First-principles data

compound & space group & system & method & remark & threshold defect concentration (lowering the lattice thermal conductivity at 300 K by 10%) [cm⁻³] & threshold defect concentration (lowering the lattice thermal conductivity at 300 K by 50%) [cm⁻³] \\
\hline
3C-SiC & - & Fe$_\text{Si}$, charge state -1, 5 unpaired electrons, free-carrier scattering neglected & r2SCAN + T-matrix and Boltzmann transport & this method missed its lab check on dopants that give free carriers; the defect's scattering is probably a little low; leaves out scattering by the defect's spin or reorientation; may not be converged in the phonon mesh & 5.2e+18 & 1.2e+20 \\
rhombohedral ZnInGaO$_4$ & R3m & B$_\text{In}$, ordered structure, neutral defect, B relaxed off-site, resembling an interstitial–vacancy pair, directionally averaged & HSE06 (partly with r2SCAN force constants) + T-matrix and Boltzmann transport & the same calculation in r2SCAN missed its lab check; the real, disordered material conducts heat much less well & 1.5e+19 & 2.5e+20 \\
AlN & - & Fe$_\text{Al}$, q = +1, S = 4/2, without phonon–carrier scattering, orientational average & PBEsol (partly with r2SCAN force constants) + T-matrix and Boltzmann transport & the same calculation in r2SCAN missed its lab check on dopants that give free carriers; the defect's scattering is probably a little low; leaves out scattering by the defect's spin or reorientation; the force constants are rough; sensitive to a small gap between the defect's levels & 4e+18 & 5.6e+19 \\
diamond (C) & - & N$_\text{C}$, charge state +1, free-carrier scattering neglected & r2SCAN + T-matrix and Boltzmann transport & this method missed its lab check on dopants that give free carriers & 3e+19 & 8.5e+20 \\